Within rev-vdW-DF2, Sn-doped Ti(0001) (one substitutional dopant, site 4.5 Å below the surface) (remark: magnetic, but relaxed without spin) is found to have a vertical offset of Sn above the highest atoms of the clean substrate of -4.45 Å, a distance of Sn from the ideal lattice position of 0.08 Å, a distance from the tin atom to its nearest titanium neighbor of 2.91 Å, an atoms-in-molecules (AIM) charge of tin of -1.59 e and a maximum host-atom displacement Δr_max of 0.11 Å.